DFT results

With r2SCAN, we obtain for Sc5TiIn6 (Immm) a V/N of 21.8 Å^3/atom.
With r2SCAN, we obtain for Y8As4PSe3 (R-3m) an interband part of Im ε(ω) at a photon energy of 0.5 eV of 1.8, an interband part of Im ε(ω) at a photon energy of 0.75 eV of 0.65, an interband part of Im ε(ω) at a photon energy of 1 eV of 0.57, an interband part of Im ε(ω) at a photon energy of 1.25 eV of 0.51, an interband part of Im ε(ω) at a photon energy of 1.5 eV of 0.42 and an interband part of Im ε(ω) at a photon energy of 2 eV of 3.0.
With r2SCAN+rVV10, we obtain for Li2TlScCl6 (R-3) an electron effective mass m* of 2.70 m_e.
Calculations on RbLiInF5 (C2/c) with HSE06 yield a computed bandgap of 7.38 eV.